First-principles data

gas-phase reaction [Sr(NEt2)2]2 → 2 Sr(NEt2)2
functional: a collision-limit estimate on ωB97M-V//PBE0-D3(BJ)
remark: not checked against measurements
log10 k∞ (s⁻¹), upper bound, 200 °C: -4.0
log10 k∞ (s⁻¹), upper bound, 300 °C: 0.5
log10 k∞ (s⁻¹), upper bound, 400 °C: 3.7

gas-phase reaction [NbBr5]2 → 2 NbBr5
functional: a collision-limit estimate on PBE0-D3(BJ)
remark: not checked against measurements; at the collision or kT/h limit
log10 k∞ (s⁻¹), upper bound, 200 °C: 13.0

gas-phase reaction MoCl(OiPr)4 → MoCl(OiPr)3 + OiPr
functional: a collision-limit estimate on r2SCAN-D4//PBE0-D3(BJ)
remark: not checked against measurements
log10 k∞ (s⁻¹), upper bound, 200 °C: -11.8
log10 k∞ (s⁻¹), upper bound, 300 °C: -6.2
log10 k∞ (s⁻¹), upper bound, 400 °C: -2.3

gas-phase reaction Ti(NH2)4 → Ti(NH2)3 + NH2
functional: a collision-limit estimate on CCSD(T)//PBE0-D3(BJ)
remark: not checked against measurements
log10 k∞ (s⁻¹), upper bound, 200 °C: -21.7
log10 k∞ (s⁻¹), upper bound, 300 °C: -14.8
log10 k∞ (s⁻¹), upper bound, 400 °C: -9.9

gas-phase reaction ZrF4(thf) → ZrF4 + THF, thf: tetrahydrofuran
functional: a collision-limit estimate on CCSD(T)//PBE0-D3(BJ)
remark: not checked against measurements
log10 k∞ (s⁻¹), upper bound, 200 °C: 6.4
log10 k∞ (s⁻¹), upper bound, 300 °C: 8.3
log10 k∞ (s⁻¹), upper bound, 400 °C: 9.7

gas-phase reaction NiCl2 → NiCl + Cl
functional: a collision-limit estimate on ωB97M(2)//PBE0-D3(BJ)
remark: not checked against measurements
log10 k∞ (s⁻¹), upper bound, 200 °C: -22.1
log10 k∞ (s⁻¹), upper bound, 300 °C: -15.4
log10 k∞ (s⁻¹), upper bound, 400 °C: -10.6

the gas-phase reaction Mo(CO)5(SMe2) → Mo(CO)5 + Me2S
functional: a collision-limit estimate on ωB97M-V//PBE0-D3(BJ)
remark: not checked against measurements
log10 k∞ (s⁻¹), upper bound, 200 °C: 4.1
log10 k∞ (s⁻¹), upper bound, 300 °C: 6.6
log10 k∞ (s⁻¹), upper bound, 400 °C: 8.4

gas-phase reaction AlMe2(StBu) → AlMe2 + StBu
functional: a collision-limit estimate on r2SCAN-D4//PBE0-D3(BJ)
remark: not checked against measurements
log10 k∞ (s⁻¹), upper bound, 200 °C: -22.0
log10 k∞ (s⁻¹), upper bound, 300 °C: -14.8
log10 k∞ (s⁻¹), upper bound, 400 °C: -9.8